Simulation summary

r2SCAN+U+rVV10 gives TlYVCl6 (#163) a n(Tl 6s) per atom summed over filled states of 2.0, a mean energy of the filled thallium 6s states measured from the valence band edge of -4.09 eV, a n(Tl 6p) per atom summed over filled states of 0.7, a n(Y 4d) per atom summed over filled states of 1.6, a n(V 3d) per atom summed over filled states of 3.6 and a mean energy of the filled vanadium 3d states measured from the valence band edge of -0.82 eV.

r2SCAN+rVV10 gives NaTlGaBr3 (#11) a n(Tl 6s) per atom summed over filled states of 1.9, a mean energy of the filled thallium 6s states measured from the valence band edge of -4.85 eV, a n(Tl 6p) per atom summed over filled states of 0.8, a n(Ga 4s) per atom summed over filled states of 1.5, a mean energy of the filled gallium 4s states measured from the valence band edge of -4.78 eV and a n(Ga 4p) per atom summed over filled states of 1.5.

r2SCAN meta-GGA gives Y2Mg3Ga4 (Cmce) a n(Y 4d) per atom summed over filled states of 2.2, a band center ε_4d − EF of occupied Y states of -1.79 eV, a n(Ga 4s) per atom summed over filled states of 1.3, a band center ε_4s − EF of occupied Ga states of -6.26 eV, a n(Ga 4p) per atom summed over filled states of 2.7 and a band center ε_4p − EF of occupied Ga states of -2.41 eV.

r2SCAN meta-GGA gives NiPd6In5 (Immm) a n(In 5p) per atom summed over filled states of 2.1 and a band center ε_5p − EF of occupied In states of -3.86 eV.

r2SCAN meta-GGA predicts that CaIr6Ge3Si (#187) has a n(Si 3p) per atom summed over filled states of 2.7 and a band center ε_3p − EF of occupied Si states of -5.60 eV.

r2SCAN meta-GGA predicts that Sr2Pt3InSn4 (#115) has a n(Sn 5s) per atom summed over filled states of 1.4, a band center ε_5s − EF of occupied Sn states of -7.74 eV, a n(Sn 5p) per atom summed over filled states of 2.9 and a band center ε_5p − EF of occupied Sn states of -3.19 eV.

r2SCAN+rVV10 gives Ag3Hg2In3Te8 (#81) a n(Ag 4d) per atom summed over filled states of 9.9, a mean energy of the filled silver 4d states measured from the valence band edge of -3.89 eV, a n(Hg 5d) per atom summed over filled states of 10, a mean energy of the filled mercury 5d states measured from the valence band edge of -7.08 eV, a n(In 5s) per atom summed over filled states of 1.1 and a mean energy of the filled indium 5s states measured from the valence band edge of -6.27 eV.

r2SCAN meta-GGA predicts that Sc8PtGa2 (#12) has a n(Sc 3d) per atom summed over filled states of 1.8, a band center ε_3d − EF of occupied Sc states of -1.35 eV, a n(Pt 5d) per atom summed over filled states of 8.9, a band center ε_5d − EF of occupied Pt states of -4.27 eV, a n(Ga 4s) per atom summed over filled states of 1.3 and a band center ε_4s − EF of occupied Ga states of -6.55 eV.

r2SCAN+U+rVV10 predicts that Rb3Co2Br8 (#166) has a n(Rb 4p) per atom summed over filled states of 6.0, a band center ε_4p − EF of occupied Rb states of -9.48 eV, a n(Co 3d) per atom summed over filled states of 7.3, a band center ε_3d − EF of occupied Co states of -3.19 eV, a n(Br 4p) per atom summed over filled states of 5.6 and a band center ε_4p − EF of occupied Br states of -1.49 eV.

r2SCAN+rVV10 gives K2PbInBr5 (#36) a n(K 3p) per atom summed over filled states of 6.0, a mean energy of the filled potassium 3p states measured from the valence band edge of -12.98 eV, a n(Pb 6s) per atom summed over filled states of 2.0, a mean energy of the filled lead 6s states measured from the valence band edge of -7.18 eV, a n(Pb 6p) per atom summed over filled states of 1.4 and a n(In 5s) per atom summed over filled states of 1.9.

r2SCAN meta-GGA gives Sc2MgRh4In (P4/mmm) a n(Sc 3d) per atom summed over filled states of 1.8, a band center ε_3d − EF of occupied Sc states of -2.40 eV, a n(Rh 4d) per atom summed over filled states of 8.5, a band center ε_4d − EF of occupied Rh states of -2.24 eV, a n(In 5s) per atom summed over filled states of 1.1 and a band center ε_5s − EF of occupied In states of -6.29 eV.

r2SCAN meta-GGA predicts that Sr3RhCmO6 (#167) has a n(O 2p) per atom summed over filled states of 5.1 and a mean energy of the filled oxygen 2p states measured from the valence band edge of -3.15 eV.

r2SCAN meta-GGA predicts that indium(III) oxide (In2O3) (#194) has a n(In 5s) per atom summed over filled states of 0.6, a mean energy of the filled indium 5s states measured from the valence band edge of -4.46 eV, a n(In 5p) per atom summed over filled states of 0.7, a mean energy of the filled indium 5p states measured from the valence band edge of -2.74 eV, a n(O 2p) per atom summed over filled states of 4.9 and a mean energy of the filled oxygen 2p states measured from the valence band edge of -1.91 eV.

r2SCAN+rVV10 predicts that C25H31O2Rh (#1) has a n(Rh 4d) per atom summed over filled states of 7.8, a mean energy of the filled rhodium 4d states measured from the valence band edge of -1.27 eV, a n(H 1s) per atom summed over filled states of 0.7, a mean energy of the filled hydrogen 1s states measured from the valence band edge of -5.58 eV, a n(C 2p) per atom summed over filled states of 2.8 and a mean energy of the filled carbon 2p states measured from the valence band edge of -5.16 eV.

r2SCAN+rVV10 gives UHSeS (#160) a n(U 6d) per atom summed over filled states of 2.8, a n(U 5f) per atom summed over filled states of 2.7, a mean energy of the filled uranium 5f states measured from the valence band edge of -1.31 eV, a n(H 1s) per atom summed over filled states of 0.9, a mean energy of the filled hydrogen 1s states measured from the valence band edge of -4.04 eV and a n(Se 4p) per atom summed over filled states of 4.1.

r2SCAN+U predicts that MnSi(BO3)2 (R-3) has a n(Mn 3d) per atom summed over filled states of 5.2, a mean energy of the filled manganese 3d states measured from the valence band edge of -1.95 eV, a n(Si 3p) per atom summed over filled states of 1.0, a mean energy of the filled silicon 3p states measured from the valence band edge of -6.97 eV, a n(B 2p) per atom summed over filled states of 1.0 and a mean energy of the filled boron 2p states measured from the valence band edge of -5.94 eV.

r2SCAN+U gives SrZnCr(PO4)2 (P-1) a n(Zn 3d) per atom summed over filled states of 9.9, a mean energy of the filled zinc 3d states measured from the valence band edge of -6.84 eV, a n(Cr 3d) per atom summed over filled states of 4.4, a mean energy of the filled chromium 3d states measured from the valence band edge of -1.76 eV, a n(P 3p) per atom summed over filled states of 1.0 and a mean energy of the filled phosphorus 3p states measured from the valence band edge of -7.54 eV.

r2SCAN meta-GGA gives LaAuO2 (Immm) a n(La 5d) per atom summed over filled states of 1.2, a mean energy of the filled lanthanum 5d states measured from the valence band edge of -3.49 eV, a n(La 4f) per atom summed over filled states of 0.2, a mean energy of the filled lanthanum 4f states measured from the valence band edge of -2.42 eV, a n(Au 5d) per atom summed over filled states of 9.4 and a mean energy of the filled gold 5d states measured from the valence band edge of -3.24 eV.

r2SCAN+rVV10 predicts that Ta4Pd3Te16 (#12) has a n(Pd 4d) per atom summed over filled states of 9.2, a band center ε_4d − EF of occupied Pd states of -3.69 eV, a n(Ta 5d) per atom summed over filled states of 4.0, a band center ε_5d − EF of occupied Ta states of -2.90 eV, a n(Te 5s) per atom summed over filled states of 1.8 and a band center ε_5s − EF of occupied Te states of -11.46 eV.

r2SCAN meta-GGA gives VCrP (#46) a n(V 3d) per atom summed over filled states of 4.0, a band center ε_3d − EF of occupied V states of -2.54 eV, a n(Cr 3d) per atom summed over filled states of 5.4, a band center ε_3d − EF of occupied Cr states of -2.33 eV, a n(P 3p) per atom summed over filled states of 3.7 and a band center ε_3p − EF of occupied P states of -5.44 eV.

r2SCAN meta-GGA predicts that WN (Pnma) has a n(W 5d) per atom summed over filled states of 4.3, a band center ε_5d − EF of occupied W states of -4.24 eV, a n(N 2p) per atom summed over filled states of 4.1 and a band center ε_2p − EF of occupied N states of -6.45 eV.

r2SCAN meta-GGA gives Sc2SnS (#160) a n(S 3p) per atom summed over filled states of 4.7 and a band center ε_3p − EF of occupied S states of -5.54 eV.

r2SCAN meta-GGA predicts that SrAm3V4O16 (#115) has a n(Am 6d) per atom summed over filled states of 1.2, a band center ε_6d − EF of occupied Am states of -4.24 eV, a n(Am 5f) per atom summed over filled states of 6.0, a band center ε_5f − EF of occupied Am states of -1.12 eV, a n(V 3d) per atom summed over filled states of 2.9 and a band center ε_3d − EF of occupied V states of -4.46 eV.

r2SCAN meta-GGA predicts that Ti6MoFe5 (#71) has a n(Ti 3d) per atom summed over filled states of 2.9, a band center ε_3d − EF of occupied Ti states of -1.85 eV, a n(Mo 4d) per atom summed over filled states of 5.6, a band center ε_4d − EF of occupied Mo states of -1.80 eV, a n(Fe 3d) per atom summed over filled states of 6.9 and a band center ε_3d − EF of occupied Fe states of -1.90 eV.